DFT results

Crystal, Space group, System, Theory, Remark, Result
rubidium zirconium bromide (Rb2ZrBr6), I4/m, "Ba_Rb center, on 1 of 8 sublattice sites", r²SCAN, -, substitution energy -0.82 eV
iron aluminum germanide (Fe2AlGe), P4/mmm, "Al_Ge (q = 0) center, supercell size: 32 atoms", GGA-PBEsol, -, density of states within about 0.4 eV of the Fermi level 0.907 states/eV per atom; spin polarisation near the Fermi level -18.44 %; largest spin moment on one atom 0.241 μB
SnGeSi4, I-4m2, "Sb_Sn center, on 1 of 5 sublattice sites", HSE06, doubtful: it includes the strain energy of another functional's geometry, substitution energy 0.73 eV
intermetallic CdIrAlSn, Cmc2_1, -, vdW-DF-C09, -, density of states within about 0.4 eV of the Fermi level 0.332 states/eV per atom
intermetallic VMnAl2, -, "(110) film, thickness t ≈ 12 Å", BEEF-vdW, doubtful, largest spin moment on one atom 2.101 μB
SbTe5, P2/m, -, HSE06, -, density of states within about 0.4 eV of the Fermi level 0.360 states/eV per atom
(100) ordered ZrIn0.5Al0.5 surface, I4/mmm, d_slab = 8.6 Å, optB88-vdW, -, density of states within about 0.2 eV of the Fermi level 0.963 states/eV per atom
intermetallic LaCu6In6, C2/m, -, r2SCAN+rVV10, -, density of states within about 0.4 eV of the Fermi level 0.251 states/eV per atom
ordered Al0.5Ga0.5, Amm2, "Cd_Al center (next to 8 Al and 2 Ga), on 1 of 15 sublattice sites", LDA, doubtful: it includes the strain energy of another functional's geometry, substitution energy 0.29 eV
(010) Sr2SnO2S2 surface, C2/m, d_slab = 7.6 Å, GGA-PBEsol, -, surface energy 0.77 J/m²
(110) intermetallic IrCo2Ga surface, F-43m, d_slab = 4.1 Å, vdW-DF, -, magnetic moment 0.96 μB per atom
USb, Fm-3m, "(001) surface, 9.1 Å film", GGA-PBEsol, -, work function 3.71 eV
(010) HgGeSe surface, P2_1/m, d_slab = 7.9 Å, GGA-PBEsol, -, ionization energy 4.63 eV
TaRuSi, Pnma, "neutral Ta vacancy, 24-atom cell", r²SCAN, -, mean outward shift of the defect site's first shell of neighbours -0.035 Å; largest shift of a host atom 0.212 Å
Zr3SnO8, Immm, -, GGA-PBEsol, -, volume 12.6 Å³ per atom
In2TeSe, R-3m, -, HSE06, -, density of states within about 0.4 eV of the Fermi level 0.411 states/eV per atom